Calculated properties

tetragonal Li2MgCdBi2 [P-4m2], neutral bismuth-site vacancy, 24-atom supercell by r2SCAN => calculated occupied-unoccupied gap 0.000 eV
Cs2IrClBr5 [I4mm], (100) surface, 11.0 Å film by r2SCAN => total magnetic moment per atom 0.1 μ_B/atom
Ba2Zn4Ga3Ge [C222], Hg substituting for Ga (5-fold site), 1 in 9 by r2SCAN+rVV10 (remark: doubtful) => substitution energy E_sub 0.1 eV
rhombohedral Rh3S8 [R-3], sulfur-site selenium (4-fold site), substituted fraction x = 1/24 by LDA (remark: doubtful: it includes the strain energy of another functional's geometry) => substitution energy E_sub 0.4 eV
orthorhombic Ta3Ag2 [Fmmm] by PBEsol (remark: doubtful: it relaxed to a cell whose proportions differ from the given one's by over 8%) => atomic volume 17 Å3/atom
rhombohedral KRhSe2 [R-3m] by HSE06 => calculated largest E_g near the Fermi energy 1.800 eV, calculated occupied-unoccupied gap 1.800 eV
monoclinic CoCu7 [P2_1/m], (010) surface, 6.2 Å thick film by HSEsol => D(E) averaged from about 0.2 eV below to about 0.2 eV above E_F 0.250 states/eV per atom, spin polarization near E_F 1.04 %
tetragonal Y4AuAl3 [P4/mmm] by HSE06 => D(E) averaged from about 0.2 eV below to about 0.2 eV above E_F 0.481 states/eV per atom
monoclinic HfPtSi [P2_1/m], (010) surface, 7.8 Å thick film by rev-vdW-DF2 => work function 4.8 eV
α-ZrSi, (110) surface, 5.0 Å thick film by HSE03 (remark: doubtful: it includes the strain energy of another functional's geometry) => surface energy per unit area 2.0 J/m^2
TiRhAs [Pnma], Hf substituting for Ti, 1 in 8 by PBEsol => substitution energy E_sub -0.2 eV
SrAl2Te4 [P4/nbm] by PBEsol => electron effective mass m* 0.26 m₀
triclinic In5GaSe3S3 [P1], neutral indium interstitial, vs. pure elements, 36 atoms/cell by vdW-DF3-opt2 (remark: doubtful: it includes the strain energy of another functional's geometry) => E_f 1.4 eV
orthorhombic Nb [Cccm], (001) surface, 21.6 Å thick film by PET-OMat-S (machine-learned potential) => surface energy per unit area 1.8 J/m^2 [experiment: Nb (Im-3m): mean surface energy = 2.1 J/m² (high temperature, printed temperature unit doubtful)]
orthorhombic Na3Sr2CaSb2Bi [Amm2], (010) surface, 13.9 Å thick film by HSE06 => valence band maximum below the vacuum level 2.9 eV
TiPt, (110) film, about 8 Å thick, with Pd for the outermost Pt by HSE06 => D(E) averaged from about 0.2 eV below to about 0.2 eV above E_F 0.539 states/eV per atom
AlB2-type YB2 [P6/mmm], yttrium-site tungsten, substituted fraction x = 1/18 by PBEsol (remark: doubtful) => substitution energy E_sub 0.3 eV
NiAs-type AlAs [P6_3/mmc] by r2SCAN => calculated electronic band gap 0.0 eV [experiment: AlAs (cubic, F-43m): band gap = 2.16 eV (indirect)]
CaInF6 [Fm-3m] by r2SCAN => atomic volume 20 Å3/atom
monoclinic In3BAs2Sb2 [Cm], (010) surface, 6.3 Å thick film by r2SCAN => average nearest-neighbour interatomic distance 2.400 Å, vertical distance between the film's topmost and bottommost nuclei 4.891 Å, minimum interatomic distance 2.007 Å
rhombohedral NaBi2TaO6 [R3], tantalum-site zirconium, substituted fraction x = 1/4 by r2SCAN => calculated largest E_g near the Fermi energy 2.933 eV, calculated occupied-unoccupied gap 0.401 eV
monoclinic Al3PAs2 [C2] by HSE06 => calculated electronic band gap 2.0 eV
trigonal CaZnO2 [P3_121], (10-10) surface, 15.7 Å thick film by HSE06 => conduction band minimum below the vacuum level 1.9 eV
D019 Ti3Sn [P63/mmc], Nb substituting for Sn, 1 in 6 by PBEsol => D(E) averaged from about 0.4 eV below to about 0.4 eV above E_F 1.220 states/eV per atom
tetragonal Sc4RhGa3 [P4/mmm], (110) surface, 7.0 Å thick film by HSE06 (remark: doubtful: it includes the strain energy of another functional's geometry) => surface energy per unit area 1.4 J/m^2
trigonal ZrSn4S2Se8 [P3m1], selenium-site phosphorus (site 5 of 8), substituted fraction x = 1/24 by r2SCAN+D3(BJ)-ATM (remark: doubtful: it includes the strain energy of another functional's geometry) => substitution energy E_sub 2.1 eV
tetragonal Al2GeTe [I-42d] by PBEsol+D3 (remark: doubtful) => electron effective mass m* 0.32 m₀
hexagonal Ta2PtAl3 [P6_3/mmc], (10-10) surface, 13.4 Å thick film by r2SCAN => D(E) averaged from about 0.2 eV below to about 0.2 eV above E_F 0.452 states/eV per atom
orthorhombic BaAgSi [Immm] by PBEsol => D(E) averaged from about 0.4 eV below to about 0.4 eV above E_F 0.624 states/eV per atom
orthorhombic AuAg4Al [Cmmm], (100) surface, 7.8 Å thick film by r2SCAN => D(E) averaged from about 0.2 eV below to about 0.2 eV above E_F 0.360 states/eV per atom
cubic Ba6HfO8 [Fm-3m], neutral oxygen interstitial, vs. pure elements, 30 atoms/cell by PBEsol => E_f -0.5 eV
hexagonal Ag3Sn [P6_3/mmc], (10-10) surface, 10.3 Å thick film by v2-sregTM => work function 4.4 eV